Computed values

ordered HgSe₀.₅Te₀.₅ [#166]
functional: DFT (PBE)
lattice constant a: 4.218 Å
lattice constant c: 20.82 Å
density: 9.439 g/cm³
mean distance to the nearest neighbour: 2.962 Å
shortest distance from Se to its first shell of neighbours: 2.934 Å
longest distance from Se to its first shell of neighbours: 2.934 Å

ordered Sc₀.₈₇₅In₀.₁₂₅N [#10], pressure: 6 GPa
functional: DFT (PBE)
lattice constant a: 5.509 Å
lattice constant b: 3.186 Å
lattice constant c: 10.54 Å
density: 4.936 g/cm³
mean distance to the nearest neighbour: 2.229 Å
shortest distance from Sc to its first shell of neighbours: 2.196 Å